First-principles data

platinum palladium nickel silicide (PtPd<sub>2</sub>NiSi<sub>4</sub>) [Pm], neutral palladium antisite on the platinum site (site 1 of 2), 32-atom supercell, elemental reference states by PET-OMAD-S (machine-learned potential) -> defect formation energy 0.27 eV
yttrium scandium indium nitride (YSc<sub>2</sub>InN<sub>4</sub>) [I-4m2], neutral nitrogen vacancy defect (next to 1 In, 3 Sc and 2 Y), 32-atom supercell, elemental reference states by DFT (PBE) -> defect formation energy 2.77 eV
MgZnO2 [P-3m1], neutral Mg-on-Zn antisite (site 1 of 2), 48-atom cell, from the pure elements by DFT-LDA (remark: doubtful: it includes the strain energy of another functional's geometry) -> defect formation energy -2.90 eV
Ti-Mo-Ni compound TiMoNi<sub>4</sub> [F-43m], neutral molybdenum antisite on the titanium site, 24-atom supercell, elemental reference states by DFT (PBEsol) -> defect formation energy 0.60 eV
CuAu-I ordered In<sub>0.5</sub>Ga<sub>0.5</sub>As, neutral arsenic vacancy defect, 32-atom supercell, elemental reference states by revPBE (remark: doubtful: it includes the strain energy of another functional's geometry) -> defect formation energy 2.05 eV
ordered Ge<sub>0.125</sub>Si<sub>0.875</sub> [P-43m], neutral germanium vacancy defect, 32-site supercell, μ_Ge at the Ge-rich limit by SevenNet-0 (machine-learned potential) -> defect formation energy 2.35 eV
In2Ga2AlP5 [Cm], neutral P vacancy (next to 2 Ga and 2 In), 30-atom cell, from the pure elements by MACE-MPA-0 (machine-learned potential) -> defect formation energy 2.00 eV
zirconium titanium nitride (Zr<sub>2</sub>TiN<sub>3</sub>) [P-3m1], neutral zirconium vacancy defect, 24-atom supercell, elemental reference states by r2SCAN meta-GGA (remark: doubtful: it includes the strain energy of another functional's geometry) -> defect formation energy 2.67 eV
anhydrite (calcium sulfate) [Cmcm], neutral calcium vacancy defect, 48-atom supercell, elemental reference states by r2SCAN+rVV10 -> defect formation energy 12.34 eV
WS2, neutral W vacancy in a sheet, 36-atom cell, S-rich by PET-OMat-S (machine-learned potential) -> defect formation energy 3.29 eV
Ga<sub>3</sub>SbAs<sub>2</sub> [P3m1], neutral gallium vacancy defect (site 1 of 6), 48-atom supercell, elemental reference states by PET-OMat-S (machine-learned potential) -> defect formation energy 2.71 eV
tin disulfide (SnS<sub>2</sub>) [Fd-3m], neutral hydrogen in an interstitial position, 24-site supercell, μ_S at the S-rich limit by PET-OMAD-S (machine-learned potential) -> defect formation energy 0.16 eV
zircon-type hafnium silicate, neutral silicon antisite on the hafnium site, 36-atom supercell, elemental reference states by PW91 (remark: doubtful: it includes the strain energy of another functional's geometry) -> defect formation energy 7.30 eV
tantalum niobium carbide (Ta<sub>2</sub>NbC<sub>3</sub>) [P-3m1], neutral niobium antisite on the tantalum site, 24-atom supercell, elemental reference states by PET-OMAD-S (machine-learned potential) -> defect formation energy 0.11 eV
ordered Sn<sub>0.1</sub>Si<sub>0.9</sub> [Cm], neutral tin antisite on the silicon site (site 9 of 9), 30-site supercell, μ_Si at the Si-rich limit by MACE-MPA-0 (machine-learned potential) -> defect formation energy -0.22 eV
double perovskite barium magnesium tungstate [Fm-3m], neutral barium vacancy defect, 30-atom supercell, elemental reference states by r2SCAN meta-GGA (remark: doubtful: it includes the strain energy of another functional's geometry) -> defect formation energy 9.88 eV
IrO2 [P42/mnm], neutral H interstitial, 24-atom cell, Ir-rich by DFT (PBE) -> defect formation energy 0.20 eV
Mg2GeSiN4 [P21], neutral Ge vacancy, 32-atom cell, from the pure elements by DFT-LDA -> defect formation energy 9.97 eV
Zr3Si3N8 [R3], neutral N vacancy (next to 1 Si), 28-atom cell, from the pure elements by SevenNet-l3i5 (machine-learned potential) -> defect formation energy 3.32 eV
hafnium titanium nitride (HfTi<sub>2</sub>N<sub>3</sub>) [I4/mmm], neutral titanium vacancy defect, 30-atom supercell, elemental reference states by DFT (PBEsol) -> defect formation energy 2.98 eV
MoSSe [P-6m2], neutral selenium vacancy defect, 24-atom supercell, elemental reference states by PBE+D3(BJ) -> defect formation energy 2.86 eV
zirconium vanadium selenide (ZrVSe<sub>4</sub>) [Pc], neutral selenium vacancy defect (site 4 of 4), 24-atom supercell, elemental reference states by PET-OMat-S (machine-learned potential) -> defect formation energy 0.91 eV
wurtzite cadmium oxide [P6<sub>3</sub>mc], neutral copper in an interstitial position, 36-site supercell, μ_O at the O-rich limit by r2SCAN meta-GGA -> defect formation energy 1.17 eV
CuAl2-type CrSb2 [I4/mcm], neutral Sb-on-Cr antisite, 24-atom cell, Cr-rich by DFT (PBEsol) -> defect formation energy 1.72 eV
ordered Ge<sub>0.5</sub>Si<sub>2.5</sub>N<sub>4</sub> [I-4], neutral nitrogen vacancy defect (next to 1 Ge and 2 Si), 28-atom supercell, elemental reference states by SevenNet-0 (machine-learned potential) -> defect formation energy 3.63 eV
NbZrO4 [P-4m2], neutral Zr interstitial, 24-atom cell, from the pure elements by DFT (PBE) (remark: doubtful: it includes the strain energy of another functional's geometry) -> defect formation energy 1.33 eV
Sb<sub>2</sub>SeTe<sub>2</sub> [P1], neutral tellurium vacancy defect (site 1 of 4), 30-atom supercell, elemental reference states by PBE+D3(BJ) (remark: doubtful: it includes the strain energy of another functional's geometry) -> defect formation energy 1.85 eV
ordered Mg<sub>0.75</sub>Zn<sub>0.25</sub>O [Pmm2], neutral oxygen vacancy defect (site 1 of 4), in-plane biaxial strain of +0.75%, (010) orientation (parent hexagonal {0001}), 32-atom simulation cell, elemental phases as reference by MS2 (remark: doubtful: it includes the strain energy of another functional's geometry) -> defect formation energy 5.47 eV
Cd<sub>5</sub>ZnSe<sub>3</sub>Te<sub>3</sub> [Cm], neutral cadmium vacancy defect (site 1 of 5), 36-atom supercell, elemental reference states by DFT (PBEsol) -> defect formation energy 2.62 eV
ordered ZnTe<sub>0.75</sub>S<sub>0.25</sub> [P-43m], neutral tellurium antisite on the zinc site, 32-atom supercell, elemental reference states by DFT (PBEsol) -> defect formation energy 2.66 eV
Bi<sub>2</sub>Sb<sub>4</sub>Te<sub>9</sub> [P1], neutral bismuth vacancy defect (site 2 of 2), 30-atom supercell, elemental reference states by PET-MAD-S 1.6+D3(BJ) (machine-learned potential) -> defect formation energy 1.92 eV
FeBr3 [R-3], neutral Fe vacancy, 32-atom cell, Br-rich by PET-OMat-S (machine-learned potential) (remark: doubtful: it includes the strain energy of another functional's geometry) -> defect formation energy -0.66 eV